| Formula | System | Method | Remark | d(Al–I) at the transition state for the bond being cleaved [angstrom] | abs(ν_imag) at the TS, rigid slab [cm⁻¹] | q_Bader(ads) at the TS [e] | Zero-point energy contribution to the forward activation barrier [eV] |
|---|---|---|---|---|---|---|---|
| surface decomposition of Al(CH3)I2* to Al(CH3)I* + I* on the Al termination of θ-CuAl2(001) | - | rev-vdW-DF2 | - | 3.50 | 60 | -1.16 | -0.02 |
| surface decomposition of Al(C2H5)I2* to Al(C2H5)I* + I* on the Al termination of Al3Ta(110) | - | rev-vdW-DF2 | - | 5.06 | 17 | -0.94 | -0.01 |
| surface dissociation step AlClI3* + * → AlClI2* + I* on Al/Rh-terminated RhAl(110) | - | rev-vdW-DF2 | the saddle is mainly another motion than the bond's breaking; further bonds break past the saddle | 2.67 | 39 | -0.19 | -0.01 |
| the reaction AlHI* → AlH* + I* on Al-terminated γ-TiAl(110) | - | rev-vdW-DF2 | - | 3.22 | 28 | -0.74 | -0.03 |
| surface dissociation step Al(CH3)ClI* + * → Al(CH3)Cl* + I* on Al/Sc-terminated Al3Sc(111) | - | rev-vdW-DF2 | - | 3.42 | 72 | -1.05 | -0.01 |
| surface dissociation step AlI2* + * → AlI* + I* on Al/Ni-terminated NiAl(110) | - | rev-vdW-DF2 | - | 2.90 | 18 | 0.29 | -0.01 |
| surface reaction AlI(ads) → Al(ads) + I(ads) on Cu(111) | - | rev-vdW-DF2 | an earlier saddle may be higher | 3.56 | 12 | 0.48 | -0.02 |
| loss of one I ligand (Al(Me-amd)I2* → Al(Me-amd)I* + I*) on the Al/Co-terminated CoAl(110) slab | Me-amd: N,N'-dimethylacetamidinate | rev-vdW-DF2 | - | 3.46 | 10 | 0.21 | -0.01 |
| Al(CH3CH(CH3)O)I* → Al(CH3CH(CH3)O)* + I* on Al-terminated Al3Ti(110) | - | rev-vdW-DF2 | - | 3.30 | 26 | -0.73 | -0.02 |